Computed values

| compound | space group | case | theory | remark | result |
|---|---|---|---|---|---|
| PdNi₂Sn | P4/mmm | - | rVV10 | - | electronic DOS in a window of about ±0.4 eV centered on the Fermi energy 0.762 states/eV per atom |
| eulytite (Bi₄Si₃O₁₂) | - | W-on-Bi substitution, substituted fraction x = 1/8 | r2SCAN-L | - | total spin magnetic moment of the cell 3 μB; maximum spin magnetic moment on a single atom 2.251 μB |
| NiPdAuZn | Pmmm | - | SevenNet-l3i5 (machine-learned potential) | - | bulk modulus B 148 GPa |
| YGaAl₂ | P4/mmm | Si-on-Al substitution, substituted fraction x = 1/16 | LDA | doubtful: it includes the strain energy of another functional's geometry | substitution energy E_sub 0.24 eV |
| V₂MnNi₃Ga₂ | Pn-3m | - | SevenNet-0 (machine-learned potential) | - | formation energy -0.29 eV per atom |
| Cd₂Al₃InO₈ | R-3m | - | PBEsol | - | average electronic part of the relative permittivity 4.163; polarization-averaged long-wavelength refractive index 2.040 |
| SrGeF | R-3m | - | PBEsol | - | average volume per atom 20.5 Å³/atom |
| In₆TaVO₈ | Pmm2 | - | r²SCAN | - | average distance d_avg from Ta to the 4 nearest atoms 1.863 angstrom |
| CrIrNi | - | (010) film, about 8 Å thick (on the ordered crystal's own axes), with Mn for the outermost Cr | PBEsol | doubtful | net magnetic moment μ 0.26 μ_B/atom |
| Ta₂Nb₅N₇ | P-6m2 | - | PBEsol | - | bulk modulus B 344 GPa |
| La₂Mo₂C₃ | C2/m | - | PBEsol | without LO-TO splitting | highest phonon wavenumber at q = 0 (without LO–TO splitting) 638 cm-1 |
| Ti₃VO₈ | C222 | - | r²SCAN | - | formation energy -3.17 eV per atom |